Calculated properties

Q: What does HSE06 give for carbon substituted for oxygen near the interface of amorphous Al₂O₃ with the (001) face of bixbyite In₂O₃ (in bixbyite In₂O₃, 6.2 Å from interface 1) (remark: one site in one model; shallow levels aren't counted; includes a wider rearrangement of the stack; its depth differs with its charge)?
A: The thermodynamically stable charge state q at E_F = E_v of bixbyite In₂O₃ is 6 e and the thermodynamically stable charge state q at E_F = E_c of bixbyite In₂O₃ is 2 e.